DFT results

compound; space group; system; functional; formation enthalpy [eV]
Sr2MgIr4Sb3; P-4m2; neutral Sr vacancy, 30-atom cell, from the pure elements; PET-MAD-S 1.6 (machine-learned potential); 3.3